First-principles data

crystal	space group	case	theory	remark	result
triclinic MgZnSeS	P1, no. 1	(001) biaxial strain, ε = -1.2%	DFT-PBEsol	-	static permittivity 9.9
monoclinic hafnium tin oxide HfSnO₄	C2/c, no. 15	(100) biaxial strain, ε = -0.75%	DFT-HSE06	-	calculated band gap 5.02 eV
ZrTiNiSi3	Amm2	-	r2SCAN-L	-	volume 15.2 Å³/atom
monoclinic sodium lithium beryllium sulfide NaLi₃Be₂S₄	Cm, no. 8	-	DFT-r2SCAN	-	calculated band gap 4.60 eV
orthorhombic Rh₂CdCu₃ intermetallic	Cmmm, no. 65	lattice fixed to that of Rh₂CdZn₃	DFT-PBEsol	-	lowest optical phonon at the zone centre (negative if imaginary) 78.47 cm⁻¹
monoclinic LuHOSe	P2₁/m, no. 11	-	DFT-r2SCAN	without LO-TO splitting	top optical phonon 3623 cm-1
monoclinic InGaSe₂I₂	Cm, no. 8	(010) biaxial strain, ε = -0.75%	r2SCAN+D3(BJ)	without LO-TO splitting	top optical phonon 261 cm-1
L12 TiPd₃	Pm3̄m, no. 221	-	DFT-PBEsol	without LO-TO splitting	top optical phonon 219 cm-1